Q: What does hybrid DFT (HSE06) give for the P_{O} defect in alpha-Al2O3 (space group #167) (net spin moment: 1 μB for charge +4, 0 μB for charge +3) (remark: it has rearranged away from the named sites; an unsure charge correction; such values missed their lab check)?
A: The emission linewidth at 0 K for electron capture by the +4 charge state is 0.71 eV and the spectral width of the emission at T = 0 K (h⁺ capture, initial q = +3) is 0.71 eV.

Task: estimate the DD-r²SCAN result for Y on Si's site in diamond cubic Si (space group Fd-3m) (net spin 1 μB at charge 0 and 0 μB at charge -1) (remark: such values missed their lab check).
Answer: emission linewidth at 0 K for electron capture by the 0 charge state 0.09 eV and spectral width of the emission at T = 0 K (h⁺ capture, initial q = -1) 0.07 eV